Simulation summary

NbTi2C2 (space group C2/c); r²SCAN; stiffness matrix element C11 412 GPa; stiffness matrix element C12 92.8 GPa; stiffness matrix element C13 130 GPa; stiffness matrix element C22 331 GPa; stiffness matrix element C23 89.6 GPa; stiffness matrix element C33 397 GPa
AgY2 (space group Pnma); r²SCAN; interband ε2 at 0.5 eV 50; interband ε2 at 0.75 eV 33; interband ε2 at 1 eV 32; interband ε2 at 1.25 eV 24; interband ε2 at 1.5 eV 25; interband ε2 at 2 eV 15
Al4RhRu3 (space group P4/mmm); r²SCAN; absorption cross section per unit volume of a small sphere in water from 400 to 700 nm 23 μm²/μm³; absorption cross section per unit volume of a small sphere in water from 700 to 1350 nm 7.1 μm²/μm³
Gd3Si2S8Br (space group C2/c); HSE06; calculated minimum direct energy gap 3.47 eV
Hf8NiTe6 (space group Pmmn); r²SCAN; bulk modulus B 66 GPa
TiRhIr6 (space group Fm-3m); r²SCAN; interband ε2 at 0.5 eV 122; interband ε2 at 0.75 eV 88; interband ε2 at 1 eV 57; interband ε2 at 1.25 eV 55; interband ε2 at 1.5 eV 45; interband ε2 at 2 eV 45
PbBiO5N (space group Cm); r²SCAN+rVV10; average volume per atom 14 Å³ per atom
Na2Rb2GeS4 (space group C2/c); HSE06; calculated minimum direct energy gap 3.53 eV; calculated electronic band gap Eg with SOC included 3.53 eV
CrHfC (space group P-62m); r²SCAN; absorption cross section per unit volume of a small sphere in water from 400 to 700 nm 11 μm²/μm³; absorption cross section per unit volume of a small sphere in water from 700 to 1350 nm 3.0 μm²/μm³
Sr5Si2N6 (space group C2/c); r²SCAN; average Bader volume per Sr atom 18.3 Å³; average Bader volume per Si atom 3.6 Å³; average Bader volume per N atom 19.5 Å³
IrSr (space group Cmcm); r²SCAN; real permittivity ε′ at 633 nm 7.9; ε″(633 nm) 10
Al4PdLa (space group Cmcm); r²SCAN; shortest Pd–Al bond length 2.41 Å; smallest aluminum–aluminum separation d_min 2.66 Å; shortest La–Al bond length 3.03 Å